[HSE06 ΔSCF on r²SCAN geometries] amorphous Ga-Zn-O with Ga:Zn = 1:2, Zn atom (with a share of the trapped electrons; neighbours O at 1.93, 1.98 and 1.99 Å; nearest metal Ga at 2.47 Å; 1.51 Å from the defect) at an O vacancy (charge 0; the missing O was bonded to 1 Ga and 2 Zn; nearest metals Ga at 1.5 Å, Zn at 1.5 Å, Zn at 2.1 Å, Ga at 3.2 Å and Zn at 3.4 Å) (remark: not checked against measurements; a learned potential made the glass): core-level Zn 2p binding-energy shift (relative to its element's mean in the defect-free film) = -0.02 eV
[HSE06 ΔSCF on r²SCAN+rVV10 geometries] Si(100)-(2×1) with the dangling bond of every dimer atom saturated by one H, surface Si atom (bonded to 3 Si, and to Ni of the adsorbate; 0.1 Å below the adsorbate-free surface's top heavy atom) beside the adsorbed product of the step Si-H* + Ni(acac)2 → Si-Ni(acac)* + Hacac, coverage 0.85 per nm² (remark: its lab check passed, but had no case like this; the product may have lower forms): core-level Si 2p3/2 binding energy (from the vacuum level of the adsorbate-free surface, calibrated to one measured line) = 103.85 eV, core-level Si 2p3/2 binding-energy shift (relative to the substrate's own line) = -0.06 eV
[harmonic transition-state theory on RPBE//rev-vdW-DF2] formation of HCOO* and H* from HCOOH* on the Ru(0001) slab with Cp preadsorbed at a surface density of 1.3 nm⁻², 1.59 nm² cell (remark: any barrier to entering the layer is left out): log10 of the reaction probability per collision from the gas (300 °C, if the layer doesn't block it) = -4.0
[r2SCAN] zirconium disilicide (space group Cmcm, no. 63), vacancy-assisted manganese migration, on Zr's site, paired with a vacancy of Zr, axes c < a < b (remark: not checked against measurements): solute-vacancy binding energy (positive if they attract) = -0.05 eV
[LC-ωPBE-D3(BJ)/SMD//B3LYP-D4] cleavage of the Ge-H bond of GeH2(SiH3)-H (a cluster model of SiGe) by HF2⁻ with NH4⁺ in aqueous solution, 3 further explicit waters, etchant at 1 mol/L, its parts already together, direct path with no adduct (remark: this method missed its lab check; the change with temperature is unreliable; ωB97M-V's barriers for Ge and SiGe are far above those from measured etch rates): log10 of the Eyring rate per bond in s⁻¹ (80 °C, 1 mol/L of preassociated etchant) = -8.5
[G0W0@ωB97X-D3(BJ)//ωB97X-D3(BJ)] gaseous SnCp, name: (cyclopentadienyl)tin (remark: not checked against measurements): binding energy of occupied level 1 (counted from the highest, with levels of like energy grouped) = 5.9 eV, binding energy of occupied level 2 (counted from the highest, with levels of like energy grouped) = 8.7 eV, binding energy of occupied level 3 (counted from the highest, with levels of like energy grouped) = 8.9 eV, binding energy of occupied level 4 (counted from the highest, with levels of like energy grouped) = 10.7 eV, binding energy of occupied level 5 (counted from the highest, with levels of like energy grouped) = 11.3 eV, binding energy of occupied level 6 (counted from the highest, with levels of like energy grouped) = 13.0 eV
[r²SCAN+rVV10] hydroxylated monoclinic HfO2(001), with 7.6 bridging OH per nm², reaction O-H* + O-Ta(NMe2)4* → (O)2Ta(NMe2)3* + HNMe2 (later ligand exchange; following O-H* + Ta(NMe2)5 → O-Ta(NMe2)4* + HNMe2; the grafted Ta is bonded to two O and one OH of the surface), 1.06 nm² cell (remark: charges from the smooth valence density): Bader charge of the reacting Hf atom at the transition state = 2.63 e, Bader charge of the reacting Ta atom at the transition state = 2.77 e, Bader charge of the reacting N atom at the transition state = -1.26 e
[LAK on r²SCAN geometries] amorphous Ga-Zn-O with Ga:Zn = 5:1, Ga atom (bonded to 4 O; 3.69 Å from the defect) at interstitial H (charge +1; as a hydroxyl; nearest metals Ga at 2.4 Å, Zn at 2.5 Å, Zn at 2.5 Å, Ga at 2.6 Å and Ga at 2.8 Å) (remark: such values missed their lab check; a learned potential made the glass; the sign means little, as η is near 1): quadrupole coupling C_Q of ⁷¹Ga = 12.7 MHz
[r2SCAN] diffusion of the N self-interstitial along the Σ5 (001) twist grain boundary in rock-salt TiN (remark: not checked against measurements): migration barrier (along [310]) = 1.78 eV, migration barrier (along [-130]) = 1.78 eV, migration barrier in the easiest direction minus the bulk's = 1.15 eV, migration barrier in the easiest direction minus the bulk's, plus the segregation energy = -4.57 eV
[ωB97M-V/SMD//B3LYP-D4] fourth transition state in the aqueous cleavage of the Si-N bond of Si(OSiH3)3-NHSiH3 (a cluster model of silicon oxynitride) by water (helped by NH3), 3 further explicit waters, etchant at 1 mol/L, associative path; at this point: Si-N breaks: Si-N Wiberg bond order (bond to the leaving group) = 0.19, intrinsic atomic orbital charge on the central Si = 1.87 e, intrinsic atomic orbital charge on the leaving N = -0.97 e
[r²SCAN-D4//ωB97X-D3(BJ)] gaseous NiCl2(NHMe2), name: dichloro(dimethylamine)nickel (remark: not checked against measurements; this method's vertical and adiabatic electronic energies are in an impossible order, so at least one is poor): vertical ionization energy = 9.00 eV
[ωB97M-V/SMD//B3LYP-D4 with no outer waters] [Au(NO3)2]⁻ in aqueous solution, linear, singlet, ligand bound by 2 O; ligand, in any protonation state: nitrate: HOMO energy = -9.573 eV, LUMO energy (may be a diffuse state) = 0.500 eV, continuum solvation energy = -165.9 kJ/mol, dipole moment (about the center of mass) = 4.03 D